Calculated properties

- TlSr₂AsCl₂ (P-6m2): revPBE cell volume per atom 35.5 Å^3/atom
- A-site-ordered perovskite SrCu₃Ru₄O₁₂: LAK (remark: doubtful) cell volume per atom 10.8 Å^3/atom